* Al(CH$_{3}$)$_{2}$ on the (111) surface of molybdenum: optB88-vdW//rev-vdW-DF2 (remark: the same calculation in rev-vdW-DF2 missed its lab check) formation energy (against Al(s), CH4(g) and H2(g)) -1.09 eV
* gaseous Ag(PF3)⁺, singlet, cation of: (trifluorophosphine)silver: ωB97X-D3(BJ) Hirshfeld charge on the Ag atom 0.67 e, Hirshfeld charge on the trifluorophosphine ligand 0.33 e
* gaseous Si(nBu)F2, name: butyldifluorosilicon: PBE0-D3(BJ)//ωB97X-D3(BJ) (remark: this method's mean absolute error is over its lab check's limit) adiabatic electron affinity 1.48 eV
* a 2-atom Mo cluster on β-Si3N4(10-10) with 4.5 NH2 and 4.5 NH per nm², lowest flat-lying form: r²SCAN+rVV10 (remark: may include a change of the surface itself; the flat form isn't level) shortest Mo-Mo distance within the cluster 2.02 Å, shortest distance to a surface N atom 2.38 Å, net Bader charge on the cluster 0.09 e, net Hirshfeld spin moment on the cluster 0.2 μB, adhesion energy against the free cluster frozen in this shape (positive if bound) 1.66 eV
* decomposition of the MoCl adsorbate to Mo and Cl adatoms on silicon-terminated tetragonal MoSi$_{2}$(112): RPBE//rev-vdW-DF2 activation barrier from the adsorbed reactant 1.15 eV
* alpha-Al2O3 in R-3c, interstitial Ir, net spin 0 μB at charge -1 and 1 μB at charge -2: HSE06 hybrid DFT (remark: the same atoms are lower as another defect; one vibration describes it poorly; from an extrapolated curve; such barriers missed their lab check, and real ones can be far lower) Marcus capture barrier (electron capture at charge -1) 0.26 eV, Marcus capture barrier (hole capture at charge -2) 1.90 eV
* the reactant complex of the gas-phase protolysis ZrF4 + N2H4 → Zr(NH2NH)F3 + HF, singlet: ωB97M-V//ωB97X-D3(BJ) (remark: not checked against measurements) enthalpy at 298 K relative to the separated reactants -99.8 kJ/mol
* H$_{2}$S adsorbed on a bare amorphous InGaZnO$_{4}$ slab, coverage 0.86 × 10¹⁴ cm⁻², molecular state: r²SCAN+rVV10 (remark: one small patch, and a learned potential made the glass; at best metastable, as a reacted form is lower in r2SCAN+rVV10) shortest bond from adsorbate S to surface Ga 2.60 Å, shortest hydrogen bond (S-H···O, from the adsorbate's H to the acceptor) 1.87 Å, largest change in S-H bond length on adsorption 0.034 Å
* normal spinel MgAl$_{2}$O$_{4}$, F$_{i}$: HSE06 hybrid DFT distance from the F atom to its nearest neighbour, Mg (charge -1) 1.77 Å
* solution-phase reaction Si(CH$_{3}$)$_{3}$(OCH$_{2}$CH$_{3}$) + H$_{2}$O → CH$_{3}$CH$_{2}$OH + Si(OH)(CH$_{3}$)$_{3}$ (solvent: water), 1 molar in pure water, molecules treated as undissociated, explicit solvent omitted: LC-ωPBE-D3(BJ)/SMD//B3LYP-D4 (remark: checked against only a few measurements) Gibbs energy of reaction at 25 °C -8.6 kJ/mol
* wurtzite GaN doped with 33.3% Sc on the cation sites, biaxially strained (+2%) (0001) film, single Ga$_{32}$Sc$_{16}$N$_{48}$ SQS, coherent polarization reversal through the layered hexagonal phase: r2SCAN meta-GGA (remark: not checked against measurements) switching barrier 226.0 meV per formula unit, energy of the reversed state relative to the start, with the dopants left in place 0.7 meV per formula unit
* the gas-phase reaction cyclo[C(O)CH2CHCHCHCHCHCH] → cyclo[C(O)CH2CHCHCHCHCCH] + H: a collision-limit estimate on CCSD(T)//PBE0-D3(BJ) with Lindemann falloff (remark: not checked against measurements; a species has a lower, rearranged form) log10 of an upper bound on the rate constant in s⁻¹ (300 °C, in 100 Pa of N2) -20.4
* α-quartz SiO$_{2}$, H$_{O}$: HSE06 hybrid DFT (remark: this method missed its lab check) highest stable charge 1 e, lowest stable charge -1 e
* an O vacancy with added N near the interface of amorphous Al2O3 on bixbyite In2O3(001), 1.9 Å into the amorphous Al2O3 from interface 1: HSE06 hybrid DFT (remark: one site in one model) net spin moment (charge state +2) 1 μB, length of the N atom's shortest bond, to O (charge state +2) 1.37 Å, intrinsic atomic orbital (IAO) charge of the N atom (charge state +2) -0.32 e, largest Hirshfeld spin of one atom, on N (charge state +2) 0.66 μB
* hydroxylated ($\bar{1}$11) face of monoclinic-phase ZrO$_{2}$ bearing 4.5 bridging OH groups per square nanometer, intact adsorbed EtSH, areal coverage of 0.75 per square nanometer: r²SCAN on r²SCAN+rVV10 geometries (remark: at best metastable, as a reacted form is lower) shift of the vacuum level by the adsorbate (relative to the adsorbate-free surface) -0.26 eV
* gaseous AlMe(SiCl3), name: methyl(trichlorosilyl)aluminium: ωB97M-V//ωB97X-D3(BJ) (remark: not checked against measurements) adiabatic electron affinity 2.25 eV
* c-In$_{2}$O$_{3}$, C$_{O}$, charge state -1, 1 unpaired electron, free-carrier scattering neglected, defect concentration 1 × 10²⁰ cm⁻³: r²SCAN + T-matrix and Boltzmann transport (remark: this method missed its lab check on dopants that give free carriers; leaves out scattering by the defect's spin or reorientation; the change in the bonds probably reaches beyond the atoms calculated) lattice thermal conductivity at 300 K (with only the defect's mass change) 13.4 W/(m K)
* Ru thermal ALD process CpRu(CO)2Et/H$_{2}$O on Ru(10$\bar{1}$5), doses: 10 Pa for 2 s then 100 Pa for 10 s, with 5 s purges: a mean-field microkinetic model on r²SCAN+rVV10//rev-vdW-DF2 (worse than guessing on published processes) (remark: this model missed its lab check; every site acts as a step edge in the model; the precursor already loosens a ligand as it lands; the model has no sink for the precursor's carbon, so any that stays limits growth; no sign that the precursor is stable) highest temperature of the ALD window (scanned from 50 to 400 °C) 400 °C
* gaseous MoCl(PMe3)2, name: chlorobis(trimethylphosphine)molybdenum: ωB97X-D3(BJ) zero-point energy 6.314 eV
* diamond cubic Si in Fd$\bar{3}$m, Sn$_{Si}$-V$_{Si}$, charge -1, spin 1/2, about C2h symmetry, nucleus: Si with 4 Si at 2.35 to 2.36 Å, 3.9 Å from the atom with the most spin, mean of 4 alike: PBEsol on HSE06 geometries (remark: sensitive to the k-mesh; the isotropic part lacks core polarization) isotropic ²⁹Si hyperfine coupling a -4.51 MHz, axial ²⁹Si hyperfine coupling b (A∥ = a + 2b) -2.07 MHz
* GaAs in F-43m, in compression along [100], other stresses relaxed: GGA-PBEsol (remark: not checked against measurements) ideal compressive strength (first peak of the true stress) 7.62 GPa, engineering compressive strain at the peak stress 18 %
* porous carbon-doped oxide (SiCOH) with a methyl-to-silicon ratio of 2:3 (Si$_{27}$C$_{18}$O$_{45}$H$_{54}$ supercell), reaction Si-CH3 + H2 → Si-H + CH4 of one molecule with one Si-CH3 bond, product configuration for scission of one 1.84 Å bond selected as typical, originally with 3 O and 1 C on the attacked Si and 3 H and 1 Si on the outgoing C, whose other bonds lay at 111°, 111° and 111° to it: r²SCAN+rVV10 (remark: the glass is a bond-switching model) Bader charge of the attacked Si 3.12 e, Bader charge of the molecule's attacking H -0.66 e
* Al3Sc in Pm-3m, F trapped at a vacancy of Al, F next to 1 Al and 2 Sc, including the vacancy's formation, F taken from F2 gas, removed Al referred to the pure element: PBEsol on rescaled r²SCAN geometries (remark: not checked against measurements) solution energy (without zero-point energy) -1.48 eV, solution energy (with zero-point energy from r2SCAN) -1.47 eV
* reaction Ru(Cp)* → Ru* + (Cp)* on Ru/Si-terminated CsCl-type RuSi(110): rev-vdW-DF2 (remark: this method puts whole depositions too far uphill) reaction energy (each species adsorbed separately) 1.60 eV
* SiH$_{2}$ClSiH$_{2}$ + H⁻ channel of DEA to gaseous Si$_{2}$H$_{5}$Cl, parent molecule: chlorodisilane: PBE0-D3(BJ)//ωB97X-D3(BJ) (remark: not checked against measurements) thermochemical threshold energy at 0 K 2.98 eV
* Si(001)-(2×1)-H surface, reaction Ge (second layer) + Si (top layer) → Ge (top layer) + Si (second layer) (direct exchange between the top two layers; the two bonded atoms swap places directly, with no adatom or vacancy to help), 2.36 nm² surface cell: RPBE//r²SCAN+rVV10 (remark: not checked against measurements; a bare dimer is flat rather than buckled in some state; a higher saddle may lie on the way) activation barrier 3.43 eV, reverse barrier 3.34 eV
* polar o-phase (Pca21) HfO$_{2}$ (110) film with 8 layers of metal ions and vacuum on both sides, polarization along c, fluorine substituted for oxygen 2:1 on both surfaces, 3 O replaced per surface per 36 Å² cell: r²SCAN+rVV10 (remark: not checked against measurements; it may have no barrier to the lower form; only metastable) mean bond length of F bound to 2 cations (inside the film) 2.15 Å, mean Bader charge of F bound to 2 cations (inside the film) -0.79 e
* amorphous In-Ga-Zn oxide (In:Ga:Zn = 3:1:2), O atom (neighbours Ga at 1.85 Å (which has 4 O), In at 2.11 Å (5 O), In at 2.13 Å (6 O)), defect-free, quenched sample 4: HSE06 ΔSCF on r²SCAN geometries (remark: not checked against measurements; a learned potential made the glass) core-level O 1s binding-energy shift (relative to its element's mean in the defect-free film) -0.18 eV
* gas-phase reaction HfH(NMe2)3 → Hf(NMe2)3 + H: r²SCAN-D4//PBE0-D3(BJ) (remark: not checked against measurements) bond dissociation enthalpy at 298 K 334.7 kJ/mol
* Rh_i in amorphous HfO$_{2}$, midgap Fermi level: HSE06 on r²SCAN geometries (remark: not checked against measurements; a learned potential made the glass) most stable charge state 1 e
* Al$_{3}$Zr in I4/mmm, Ru$_{Zr}$, D0₂₃ structure: RPBE + defect scattering theory (remark: not checked against measurements) residual resistivity in the dilute limit (averaged over directions) 62.7 μΩ cm per at.%
* saddle point for the gas-phase MoOCl$_{4}$ + SiH(CH$_{3}$)$_{3}$ → MoH(O)Cl$_{3}$ + SiCl(CH$_{3}$)$_{3}$ ligand-exchange reaction, on the singlet surface: ωB97X-D3(BJ) Si-Cl distance (forming bond) 2.62 Å, Si-Cl Mayer bond order (forming bond) 0.37